Computed values

m-HfO2, Hf-site vacancy, net spin moment: 0 μB for charge -2, 1 μB for charge -3, metastable defect configuration for charge -3 by HISS (remark: one charge is never the lowest (negative U); a lower electronic state was found; such values missed their lab check) -> relaxation energy (charge -2, from the geometry of charge -3) 3.83 eV, relaxation energy (charge -3, from the geometry of charge -2) 4.42 eV